Calculated properties

We ran PBE+D3(BJ) on MoSeTe (P-6m2) and found that its theoretical direct gap E$_g$,dir is 0.682 eV.

When SnZrPb$_2$O$_6$ (P4mm) (-1% biaxial strain in the (110) plane) is calculated with PET-MAD-S 1.6 (machine-learned potential), the volume is 14.0 A^3/atom.

We ran PBE0 on ZnMgSe$_2$ (R-3m) and found that its theoretical energy gap is 1.96 eV.

When AlZnPdY (F-43m) is calculated with DFT-PBE, the frequency of the lowest Γ-point optical mode (negative values denote imaginary frequencies) is 88.64 cm^-1.